Computed values

We ran r²SCAN on Ti<sub>2</sub>CrCo (#225) and found that its reflectance (450 nm) is 48 %, its reflectance (550 nm) is 49 %, its reflectance (633 nm) is 57 % and its reflectance (650 nm) is 59 %.
We ran r²SCAN on Cu3Zn3Ga (Cmmm) and found that its reflectance (450 nm) is 54 %, its reflectance (550 nm) is 66 %, its reflectance (633 nm) is 76 % and its reflectance (650 nm) is 79 %.
When Y<sub>5</sub>SiSe<sub>4</sub> (#87) is calculated with r²SCAN, the reflectance (450 nm) is 25 %, the reflectance (550 nm) is 25 %, the reflectance (633 nm) is 18 % and the reflectance (650 nm) is 16 %.
When AuAl<sub>7</sub> (#225) is calculated with r²SCAN, the reflectance (450 nm) is 82 %, the reflectance (550 nm) is 80 %, the reflectance (633 nm) is 82 % and the reflectance (650 nm) is 82 %.
We ran r²SCAN on Ag<sub>5</sub>In<sub>2</sub>Ga<sub>2</sub> (#12) and found that its reflectance (450 nm) is 74 %, its reflectance (550 nm) is 73 %, its reflectance (633 nm) is 72 % and its reflectance (650 nm) is 72 %.
When Lu<sub>3</sub>Mn<sub>3</sub>Ga<sub>2</sub>Si (#189) is calculated with r²SCAN, the reflectance (450 nm) is 45 %, the reflectance (550 nm) is 52 %, the reflectance (633 nm) is 55 % and the reflectance (650 nm) is 55 %.
We ran r2SCAN+rVV10 on PdGe<sub>3</sub>Te<sub>4</sub> (#44) and found that its reflectance (450 nm) is 72 %, its reflectance (550 nm) is 72 %, its reflectance (633 nm) is 73 % and its reflectance (650 nm) is 74 %.
We ran r²SCAN on La<sub>2</sub>Rh<sub>4</sub>PtSn<sub>3</sub> (#115) and found that its reflectance (450 nm) is 47 %, its reflectance (550 nm) is 51 %, its reflectance (633 nm) is 55 % and its reflectance (650 nm) is 56 %.
We ran r²SCAN on NbPd2Au2 (C2/m) and found that its reflectance (450 nm) is 59 %, its reflectance (550 nm) is 54 %, its reflectance (633 nm) is 56 % and its reflectance (650 nm) is 57 %.
We ran r²SCAN on NaAgCl<sub>3</sub> (#167) and found that its reflectance (450 nm) is 11 %, its reflectance (550 nm) is 16 %, its reflectance (633 nm) is 16 % and its reflectance (650 nm) is 15 %.
When SrFeZnGa<sub>2</sub> (#123) is calculated with r²SCAN, the reflectance (450 nm) is 51 %, the reflectance (550 nm) is 52 %, the reflectance (633 nm) is 55 % and the reflectance (650 nm) is 54 %.
When LaTiN<sub>2</sub> (#59) is calculated with r²SCAN, the reflectance (450 nm) is 21 %, the reflectance (550 nm) is 19 %, the reflectance (633 nm) is 40 % and the reflectance (650 nm) is 41 %.